Simulation summary

Calculations on Ti4Co7Ge6 (Im-3m) with r2SCAN yield a bulk elastic modulus of 174 GPa.